Simulation summary

NaSr4B3N6 in Im-3m, #229 was studied in r²SCAN, where its computed band gap equals 2.48 eV.